tantalum cobalt phosphide (Ta$_{2}$Co$_{3}$P) (space group P6$_{3}$/mmc, #194)
functional: r2SCAN
absolute value of the spin moment μ$_{S}$ at the Co site (SOC included): 0.15 μB
total spin mag. moment incl. SO coupling: 0.74 μB per formula unit

potassium platinum uranium sulfide (K2Pt3US6) (space group Fmmm)
functional: r2SCAN
absolute value of the spin moment μ$_{S}$ at the U site (SOC included): 1.72 μB
total spin mag. moment incl. SO coupling: 1.89 μB per formula unit

magnesium platinum tantalum oxide (MgPtTaO$_{6}$) (space group P4$_{2}$nm, #102)
functional: r2SCAN
absolute value of the spin moment μ$_{S}$ at the Pt site (SOC included): 0.20 μB
total spin mag. moment incl. SO coupling: 0.68 μB per formula unit

Rb3Pa2S5Cl2 (space group I4/mmm)
functional: r2SCAN+rVV10
absolute value of the spin moment μ$_{S}$ at the Pa site (SOC included): 0.38 μB

magnesium manganese telluride (Mg$_{3}$MnTe$_{4}$) (space group Pmn2$_{1}$, #31)
functional: r2SCAN+rVV10
absolute value of the spin moment μ$_{S}$ at the Mn site (SOC included): 4.41 μB

TlBi2FeO6 (space group P21/c)
functional: r2SCAN+U
absolute value of the spin moment μ$_{S}$ at the Fe site (SOC included): 3.98 μB

CeV$_{2}$O$_{9}$I (space group Pbcm, #57)
functional: r2SCAN
absolute value of the spin moment μ$_{S}$ at the Ce site (SOC included): 0.82 μB

sodium lead neptunium telluride (NaPb$_{2}$NpTe$_{4}$) (space group P2/m, #10)
functional: r2SCAN+rVV10
absolute value of the spin moment μ$_{S}$ at the Np site (SOC included): 3.71 μB

Ba2CaCuSb2F14 (space group C2/c)
functional: r2SCAN+U
absolute value of the spin moment μ$_{S}$ at the Cu site (SOC included): 0.78 μB
total spin mag. moment incl. SO coupling: 1.00 μB per formula unit

cesium manganese tin chloride (Cs$_{4}$Mn$_{3}$SnCl$_{12}$) (space group Im$\bar{3}$m, #229)
functional: r2SCAN+U+rVV10
absolute value of the spin moment μ$_{S}$ at the Mn site (SOC included): 4.43 μB

CsZn2PuBr8 (space group R-3)
functional: r2SCAN+rVV10
absolute value of the spin moment μ$_{S}$ at the Pu site (SOC included): 4.65 μB
total spin mag. moment incl. SO coupling: 4.86 μB per formula unit

intermetallic MnRhIr$_{2}$ (space group I4/mmm, #139)
functional: r2SCAN
absolute value of the spin moment μ$_{S}$ at the Mn site (SOC included): 3.57 μB

intermetallic VNi$_{3}$Pt$_{12}$ (space group P4/mmm, #123)
functional: r2SCAN
absolute value of the spin moment μ$_{S}$ at the V site (SOC included): 1.44 μB
absolute value of the spin moment μ$_{S}$ at the Ni site (SOC included): 1.02 μB

sodium yttrium neptunium selenide (Na$_{3}$Y$_{3}$NpSe$_{8}$) (space group R$\bar{3}$m, #166)
functional: r2SCAN+rVV10
absolute value of the spin moment μ$_{S}$ at the Np site (SOC included): 2.89 μB

hafnium titanium gold nitride (Hf$_{2}$TiAuN) (space group P4/mmm, #123)
functional: r2SCAN
absolute value of the spin moment μ$_{S}$ at the Ti site (SOC included): 0.47 μB

intermetallic CoIr$_{2}$Ga$_{4}$ (space group R$\bar{3}$m, #166)
functional: r2SCAN
absolute value of the spin moment μ$_{S}$ at the Co site (SOC included): 1.27 μB
total spin mag. moment incl. SO coupling: 1.10 μB per formula unit

iron palladium telluride (Fe$_{2}$Pd$_{8}$Te) (space group C2/m, #12)
functional: r2SCAN
absolute value of the spin moment μ$_{S}$ at the Fe site (SOC included): 3.51 μB
total spin mag. moment incl. SO coupling: 8.36 μB per formula unit

intermetallic Ti$_{2}$Co$_{3}$Ir$_{3}$ (space group Pmmm, #47)
functional: r2SCAN
absolute value of the spin moment μ$_{S}$ at the Co site (SOC included): 1.56 μB

cesium yttrium protactinium sulfide (Cs$_{4}$Y$_{3}$PaS$_{8}$) (space group R$\bar{3}$m, #166)
functional: r2SCAN+rVV10
absolute value of the spin moment μ$_{S}$ at the Pa site (SOC included): 0.92 μB

europium magnesium antimonide (EuMg$_{2}$Sb$_{2}$) (space group P$\bar{3}$m1, #164)
functional: r2SCAN+rVV10
absolute value of the spin moment μ$_{S}$ at the Eu site (SOC included): 6.88 μB

francium rubidium mercury fluoride (Fr$_{3}$RbHg$_{2}$F$_{9}$) (space group P$\bar{3}$m1, #164)
functional: r2SCAN
absolute value of the spin moment μ$_{S}$ at the Hg site (SOC included): 0.16 μB
total spin mag. moment incl. SO coupling: 0.97 μB per formula unit

Cs2PaCl2F4 (space group C2/m)
functional: r2SCAN+rVV10
absolute value of the spin moment μ$_{S}$ at the Pa site (SOC included): 0.72 μB
total spin mag. moment incl. SO coupling: 0.94 μB per formula unit

TlMnSnBr5 (space group C2/c)
functional: r2SCAN+U+rVV10
absolute value of the spin moment μ$_{S}$ at the Mn site (SOC included): 4.42 μB

intermetallic ZrTiCoIr (space group F$\bar{4}$3m, #216)
functional: r2SCAN
absolute value of the spin moment μ$_{S}$ at the Co site (SOC included): 1.67 μB
absolute value of the spin moment μ$_{S}$ at the Ir site (SOC included): 0.19 μB
total spin mag. moment incl. SO coupling: 1.74 μB per formula unit